With GGA-PBEsol, we obtain for cleavage along a (0001) plane doped with Mg at Co sites in Co (cobalt metal) (P63/mmc) (Mg areal density 4.78 nm⁻², i.e. 1 per 4 in-plane primitive cells, uncharged cell, interlayer spacing 1.98 Å at the cut) a largest site magnetic moment with the two halves pulled rigidly apart by 0.25 Å of 1.66 Bohr magnetons, a largest site magnetic moment with the two halves pulled rigidly apart by 0.45 Å of 1.71 Bohr magnetons, a largest site magnetic moment with the two halves pulled rigidly apart by 0.55 Å of 1.72 Bohr magnetons, a largest site magnetic moment with the two halves pulled rigidly apart by 0.65 Å of 1.74 Bohr magnetons, a largest site magnetic moment with the two halves pulled rigidly apart by 0.9 Å of 1.76 Bohr magnetons and a largest site magnetic moment with the two halves pulled rigidly apart by 1.4 Å of 1.78 Bohr magnetons.